* sigma-5 (310)[001] symmetric tilt grain boundary in fcc Rh with Cr impurity, preferred segregation site, areal solute density 1/0.91 nm⁻²: r²SCAN d_min(Cr-Rh) at the Cr solute 2.59 Å, atoms-in-molecules (AIM) charge of the Cr solute atom 1.03 e, Hirshfeld magnetic moment of the chromium solute 2.40 μ_B, Voronoi volume of the Cr solute 13.4 Å³
* CCNH* → CCN* + H* on Pt(111): rev-vdW-DF2 (remark: this method missed its lab check) barrier height from the adsorbed reactant to the transition state 1.05 eV
* non-crystalline In–Ga–Zn oxide with [In]:[Ga]:[Zn] = 1:1:4, O atom (of a hydroxyl; neighbours Zn at 1.99 Å (which has 4 O), Ga at 2.01 Å (4 O), Zn at 2.25 Å (4 O); H at 0.992 Å; 0.99 Å from the defect) at interstitial H (charge +1; as a hydroxyl; nearest metals Zn at 2.4 Å, Ga at 2.4 Å, Zn at 2.6 Å, In at 2.7 Å and Ga at 3.3 Å), broadening = 1 eV, energy calibrated to expt. ZnO peak: LAK with a full core hole on r2SCAN geometries (remark: not checked against measurements; a learned potential made the glass; includes a lasting rearrangement of the glass) maximum cross-section σ_max of the 1st of 2 O K-edge absorption peaks 1.71 Mb, oxygen K-edge photoabsorption cross section at peak 2 of 2 0.40 Mb
* substitutional F on the O site in amorphous Ga-Zn-O (Ga:Zn = 2:1), O site originally coordinated by two Ga at 1.83 and 1.84 Å and one Zn at 2.02 Å: r²SCAN (remark: a learned potential made the glass; not checked against measurements; one site in one model) reaction energy Er for occupying the vacant O site from ½F2 (charge state going from 0 to +1, electron chemical potential at the CBM, negative if downhill) -4.31 eV, reaction energy Er for occupying the vacant O site from ½F2 (charge state going from +2 to +1, electron chemical potential at the CBM, negative if downhill) -5.19 eV